{"formula": "a-SiO2 (4.1 OH/nm²)", "case": "C atom (in a molecule with no bond to the surface; bonded to 2 H and 2 C) of intact adsorbed (2,4-dimethylpentadienyl)(ethylcyclopentadienyl)ruthenium, coverage 0.69 per nm²", "xc": "HSE06 ΔSCF on r2SCAN+rVV10 geometries", "remark": "not checked against measurements; one small patch, and a learned potential made the glass; the surface is metastable, as it has a lower form", "core-level C 1s binding-energy shift (relative to C bonded to 2 H and 2 C in gaseous Ru(EtCp)(dmpd)) [eV]": -0.33}
{"formula": "Mo(110) surface with a 1/2 ML (2×1) oxygen overlayer in threefold sites", "case": "C atom (bonded to 3 H and Ga; one of 2 alike) of intact adsorbed GaMe3, coverage 0.89 per nm²", "xc": "r2SCAN ΔSCF on r2SCAN+rVV10 geometries", "remark": "not checked against measurements; at best metastable, as a reacted form is lower", "C 1s core-level shift relative to C bonded to 3 H and Ga in gas-phase GaMe3, with the work function of the adsorbate-free surface added [eV]": -1.11, "initial-state part of the C 1s shift (relative to C bonded to 3 H and Ga in gaseous GaMe3, after adding the adsorbate-free surface's work function) [eV]": 0.54, "final-state (screening) part of the C 1s shift (relative to C bonded to 3 H and Ga in gaseous GaMe3, after adding the adsorbate-free surface's work function) [eV]": -1.65}
{"formula": "hydroxylated monoclinic HfO2(-111) surface (2.3 terminal OH/nm², 2.3 bridging OH/nm²)", "case": "C atom (in C6H15HfN2; bonded to H, N, C and Hf) of the adsorbed product of the step O-Hf(NEtMe)3* → O-Hf(NEtMe)(NMeCHMe)* + HNEtMe (earlier: Hf(NEtMe)4 binds at O-H and loses NEtMe as HNEtMe), coverage 0.76 per nm²", "xc": "PBEsol ΔSCF on r2SCAN+rVV10 geometries", "remark": "not checked against measurements; the product may have lower forms", "C 1s core-level shift with respect to C bound to 2 H, N and C in gaseous TEMAH [eV]": -2.04}
{"formula": "adsorbate-free Ru(0001)", "case": "C atom (bonded to 3 H and Si; C-Si 1.89 Å) of intact adsorbed SiHMe3, coverage 0.99 per nm²", "xc": "r2SCAN ΔSCF on r2SCAN+rVV10 geometries", "remark": "not checked against measurements; at best metastable, as a reacted form is lower", "core-level C 1s binding-energy shift (relative to C bonded to 3 H and Si in gaseous SiHMe3, after adding the adsorbate-free surface's work function) [eV]": -1.38, "initial-state part of the C 1s shift (relative to C bonded to 3 H and Si in gaseous SiHMe3, after adding the adsorbate-free surface's work function) [eV]": 1.42, "final-state (screening) part of the C 1s shift (relative to C bonded to 3 H and Si in gaseous SiHMe3, after adding the adsorbate-free surface's work function) [eV]": -2.80}